* tetragonal CdIn4As4Te [I-4], neutral missing cadmium atom: r2SCAN+rVV10 change of the net moment by a vacancy 0.00 μB
* trigonal LiYMgBN3 [P3m1]: DD-r2SCANH with spin-orbit coupling excess of the least direct gap over the band gap by DD-r2SCANH 0.66 eV
* monoclinic SrScHf2N4 [C2/m], (101) slab: r²SCAN surface energy 1.1 J/m²
* tetragonal Be15Tl2Ge15P32 [P-4], (112) slab: r²SCAN (remark: may be polar) surface energy 1.1 J/m²
* tetragonal LiCaCd(BF4)F4 [I-4m2], (112) slab: r²SCAN surface energy 0.5 J/m²
* rhombohedral CrVO3 [R32]: r2SCAN+U density 5.04 g/cm³, energy above competing phases 13 meV/atom
* Ca3Ni3Bi4 [I-43d]: r2SCAN+rVV10 energy of formation -0.4 eV per atom
* rhombohedral KSn2Sb2 [R-3m]: r2SCAN+rVV10 volume 33 Å³ per atom
* monoclinic Mg2GeSiN4 [Pc]: r²SCAN computed band gap 4.0 eV
* Na2PtO2 [Immm], N on O's site: the study of a defect (r2SCAN, against HSE06's band edges) defect's formation energy in mid-gap, under the growth that favours it 1.95 eV
* tetragonal LiSr4BiTe3 [P4/nmm]: HSE computed least direct gap 0.80 eV, computed band gap with spin-orbit coupling 0.16 eV
* manganese metagermanate ilmenite: r2SCAN+U+rVV10 energy of formation -2.0 eV per atom